Simulation summary

optB88-vdW//rev-vdW-DF2 gives the dissociation of adsorbed C2H5 into adsorbed CH3CH and H on W(110) (remark: not checked against measurements) a reaction energy (each species adsorbed separately) of -0.45 eV.